Calculated properties

With r2SCAN+rVV10, we obtain for Ta2CS2 (P3m1) a mass density of 9.14 g/cc, an energy relative to competing phases of 8 meV atom⁻¹, a cohesive energy of 7.20 eV/atom and a DOS at E$_{F}$ of 0.13 per eV per atom. Calculations on FeB-type LaCu with DFT-r2SCAN yield a mass density of 6.84 g/cc, an energy relative to competing phases of -18 meV atom⁻¹, a cohesive energy of 4.08 eV/atom and a DOS at E$_{F}$ of 0.60 per eV per atom. With r2SCAN+rVV10, we obtain for Ag$_{3}$BiS$_{2}$Br$_{2}$ (R$\bar{3}$m) a mass density of 6.94 g/cc, an energy relative to competing phases of 6 meV atom⁻¹ and a cohesive energy of 3.03 eV/atom. Calculations on K$_{2}$TlAc$_{3}$Se$_{6}$ (C2/m) with r2SCAN+rVV10 yield a mass density of 5.87 g/cc, an energy relative to competing phases of 11 meV atom⁻¹ and a cohesive energy of 4.60 eV/atom. Calculations on KMnBr3 (Pnma) with r2SCAN+U+rVV10 yield a mass density of 3.95 g/cc and an energy relative to competing phases of -18 meV atom⁻¹. Measurements on it find a density of 3.87 g/cm³ (NH4CdCl3 type, powder, X-ray). With r2SCAN+U, we obtain for Cr$_{3}$O$_{5}$ (C2/m) a mass density of 4.57 g/cc, an energy relative to competing phases of 121 meV atom⁻¹ and a DOS at E$_{F}$ of 0.40 per eV per atom. Calculations on Ta$_{4}$CrSiB$_{2}$ (I4/mcm) (spin-unpolarized) with DFT-PBE yield a mass density of 12.92 g/cc, a cohesive energy of 7.41 eV/atom and a DOS at E$_{F}$ of 0.25 per eV per atom. With DFT-r2SCAN, we obtain for KPtAs (P2$_{1}$3) a mass density of 6.86 g/cc, an energy relative to competing phases of -71 meV atom⁻¹, a cohesive energy of 3.79 eV/atom and a DOS at E$_{F}$ of 0.19 per eV per atom. Calculations on Ce$_{2}$AlSi$_{3}$ (Imm2) with DFT-PBE yield a mass density of 5.25 g/cc, an energy relative to competing phases of -1 meV atom⁻¹, a cohesive energy of 4.93 eV/atom and a DOS at E$_{F}$ of 1.81 per eV per atom. Calculations on Mn2SiO4 (Pmn21) with DFT-r2SCAN yield a mass density of 3.50 g/cc and a cohesive energy of 5.61 eV/atom. Experiment gives Mn2SiO4 (tephroite, Pnma) a density of 4.11 g/cm³. With DFT-PBE, we obtain for Ti$_{2}$Ni$_{4}$Al$_{3}$ (R$\bar{3}$m) a mass density of 5.53 g/cc, an energy relative to competing phases of 56 meV atom⁻¹, a cohesive energy of 4.99 eV/atom and a DOS at E$_{F}$ of 0.63 per eV per atom. Calculations on CsCr$_{2}$F$_{6}$ (C2/m) with r2SCAN+U yield a mass density of 4.04 g/cc and an energy relative to competing phases of -2 meV atom⁻¹. Calculations on lutetium carbodiimide (Lu$_{2}$(CN$_{2}$)$_{3}$) (P6/mmm) with r2SCAN+D3 yield a mass density of 4.27 g/cc and an energy relative to competing phases of 38 meV atom⁻¹. Calculations on Zr$_{2}$CO$_{2}$ (R$\bar{3}$m) with r2SCAN+rVV10 yield a mass density of 5.53 g/cc and a cohesive energy of 7.54 eV/atom. With DFT-r2SCAN, we obtain for CsCl-type barium telluride a mass density of 5.76 g/cc, an energy relative to competing phases of 171 meV atom⁻¹ and a cohesive energy of 4.10 eV/atom. Measurements on BaTe (Fm-3m) find a density of 5.13 g/cm³ (298 K) and a cohesive energy of 707 kJ/mol (heats of formation). With DFT-r2SCAN, we obtain for Ba$_{2}$Mn$_{2}$Sb$_{2}$O (P6$_{3}$/mmc) a mass density of 5.54 g/cc, an energy relative to competing phases of -45 meV atom⁻¹ and a cohesive energy of 4.02 eV/atom. With DFT-r2SCAN, we obtain for Hf2FeSi2 (P4/mbm) a mass density of 9.83 g/cc, an energy relative to competing phases of 41 meV atom⁻¹, a cohesive energy of 6.05 eV/atom and a DOS at E$_{F}$ of 0.33 per eV per atom. With rev-vdW-DF2, we obtain for H$_{3}$SBr (R3m) a mass density of 2.52 g/cc and an energy relative to competing phases of -43 meV atom⁻¹. Calculations on CsCl-type CsI (Pm-3m) with DFT-PBEsol yield a mass density of 4.71 g/cc. In the lab, it shows a density of 4.52 g/cm³ (CsCl structure, 295 K). With DFT-r2SCAN, we obtain for K2Li4O3 (P4/nmm) a mass density of 2.49 g/cc, an energy relative to competing phases of 32 meV atom⁻¹ and a cohesive energy of 3.52 eV/atom. With DFT-r2SCAN, we obtain for Mn2Ir3(CN)7 (Cm) a mass density of 5.48 g/cc, a cohesive energy of 5.87 eV/atom and a DOS at E$_{F}$ of 0.223 per eV per atom. Calculations on Cs$_{3}$FeBr$_{5}$ (I4/mcm) with DFT-PBE yield a mass density of 3.74 g/cc, an energy relative to competing phases of 4 meV atom⁻¹ and a cohesive energy of 2.94 eV/atom. With r2SCAN+U, we obtain for SrCrTeO$_{6}$ (C2) a mass density of 4.93 g/cc and an energy relative to competing phases of 13 meV atom⁻¹. With r2SCAN+rVV10, we obtain for RaSrSF$_{2}$ (P4/nmm) a mass density of 5.84 g/cc, an energy relative to competing phases of 88 meV atom⁻¹ and a cohesive energy of 5.09 eV/atom. Calculations on ZnBeSe$_{2}$ (I$\bar{4}$2d) with DFT-r2SCAN yield a mass density of 4.88 g/cc, an energy relative to competing phases of 10 meV atom⁻¹ and a cohesive energy of 3.47 eV/atom. With DFT-r2SCAN, we obtain for Y$_{2}$InAs (Cmcm) a mass density of 5.75 g/cc, an energy relative to competing phases of 38 meV atom⁻¹, a cohesive energy of 4.56 eV/atom and a DOS at E$_{F}$ of 0.52 per eV per atom. Calculations on GdTiMoN$_{4}$ (Cmc2$_{1}$) with DFT-r2SCAN yield a mass density of 7.51 g/cc, an energy relative to competing phases of 51 meV atom⁻¹, a cohesive energy of 6.06 eV/atom and a DOS at E$_{F}$ of 0.13 per eV per atom. Calculations on orthoboric acid (H$_{3}$BO$_{3}$) (P6/m) with DFT-PBE yield a mass density of 1.11 g/cc, an energy relative to competing phases of -15 meV atom⁻¹ and a cohesive energy of 4.76 eV/atom. Experimentally, H3BO3 (sassolite, P-1) has a density of 1.48 g/cm³ (from X-ray cell). Experimentally, H3BO3 (P-1) has a cohesive energy of 3057.5 kJ/mol (298 K, enthalpy of atomisation at 298.15 K). With DFT-PBE, we obtain for Y2Hf2Zr3O13 (P1) a mass density of 6.94 g/cc, an energy relative to competing phases of 10 meV atom⁻¹ and a cohesive energy of 7.50 eV/atom. With DFT-r2SCAN, we obtain for V$_{4}$Co$_{2}$Ni$_{3}$Si$_{3}$ (C2) a mass density of 6.95 g/cc, an energy relative to competing phases of 40 meV atom⁻¹, a cohesive energy of 5.14 eV/atom and a DOS at E$_{F}$ of 0.58 per eV per atom. Calculations on YbNiH$_{3}$ (Pm$\bar{3}$m) with DFT-r2SCAN yield a mass density of 9.20 g/cc, a cohesive energy of 3.28 eV/atom and a DOS at E$_{F}$ of 0.43 per eV per atom. With DFT-r2SCAN, we obtain for MgSn(CO$_{3}$)$_{2}$ (R$\bar{3}$) a mass density of 3.83 g/cc, an energy relative to competing phases of 101 meV atom⁻¹ and a cohesive energy of 5.49 eV/atom.